Computed values

PET-MAD-S 1.6 (machine-learned potential) gives a neutral vacant Mo site in Ti6MoCu (#139) (32-atom cell, from the pure elements) a formation energy of 1.28 eV. PET-OMat-S (machine-learned potential) predicts that a neutral C interstitial in NiC2N2S2 (C2/m) (42-atom cell, from the pure elements) (remark: doubtful: it includes the strain energy of another functional's geometry) has a formation energy of 2.43 eV. SevenNet-0 (machine-learned potential) gives a neutral vacant Cs site in Cs2TaOCl5 (#107) (36-atom cell, from the pure elements) a formation energy of 3.43 eV. SOGGA predicts that a neutral vacant Al site (site 1 of 2) in Al2TaNbO8 (#5) (24-atom cell, from the pure elements) has a formation energy of 11.76 eV. mBEEF gives a neutral vacant Se site (site 4 of 7) in Sn2Pt3S3Se7 (#156) (45-atom cell, from the pure elements) (remark: doubtful: it includes the strain energy of another functional's geometry) a formation energy of 1.77 eV. r²SCAN gives a neutral vacant Ga site in TlGaF6 (#148) (32-atom cell, from the pure elements) a formation energy of 14.28 eV. PBEsol gives a neutral vacant Nb site (site 2 of 5) in Ta3Nb5P8 (#8) (32-atom cell, from the pure elements) a formation energy of 4.79 eV. mBEEF predicts that a neutral Li-on-Te antisite in a sheet of Li2TeI6 (63-atom cell, from the pure elements) (remark: doubtful: it includes the strain energy of another functional's geometry) has a formation energy of 0.87 eV. LDA predicts that neutral antisite Cu on the Ir sublattice in IrCuO4 (#109) (24-atom cell, from the pure elements) (remark: doubtful: it includes the strain energy of another functional's geometry) has a formation energy of 3.47 eV. SevenNet-0+D3(BJ) (machine-learned potential) gives a neutral vacant Ta site in bismuth tantalate (BiTaO4) (#30) (24-atom cell, from the pure elements) a formation energy of 14.16 eV. MACE-MPA-0 (machine-learned potential) predicts that neutral antisite Zn on the Bi sublattice in Sr2ZnAsBi (#11) (30-atom cell, from the pure elements) has a formation energy of 1.71 eV. HSE06 gives a neutral Sr vacancy in Sr2RuCoSi2 (P-4m2) (24-atom cell, from the pure elements) (remark: doubtful: it includes the strain energy of another functional's geometry) a formation energy of 2.32 eV. PBEsol predicts that neutral antisite Pd on the Ge sublattice in BaPd2Ge (#194) (32-atom cell, from the pure elements) has a formation energy of 1.01 eV. PBEsol predicts that a neutral vacant W site in WPt6In (#123) (32-atom cell, from the pure elements) has a formation energy of 0.39 eV. HSE06+D3(BJ) gives a neutral Hf-on-Ti antisite in Hf2TiTe6 (R-3) (36-atom cell, from the pure elements) (remark: doubtful: it includes the strain energy of another functional's geometry) a formation energy of -0.74 eV. PET-OMAD-S (machine-learned potential) predicts that a neutral Ti-on-Zr antisite (next to 1 Ge and 4 Si) in Zr2Ti2GeSi (P4mm) (24-atom cell, from the pure elements) has a formation energy of 0.61 eV.